First-principles data

r²SCAN predicts that tetragonal spinel Rh2CuO4 has a single-axis rms displacement u_rms (Cu, 298 K) of 0.101 angstrom, a single-axis rms displacement u_rms (Rh, 298 K) of 0.064 angstrom and a single-axis rms displacement u_rms (O, 298 K) of 0.078 angstrom.

r²SCAN gives Ga5Bi3O12 [Ia-3d] (at 300 K) a third- to second-order force ratio F3/F2 in percent at classical thermal displacements of 15, a four-phonon percentage of the total scattering rate of heat-carrying phonons of 17 and a coherences' conductivity κC as a percentage of total lattice thermal conductivity of 55.